Computed values

1. C10H23N2O2PS2 in P-1, no. 2: r2SCAN+rVV10 calculated band gap 3.93 eV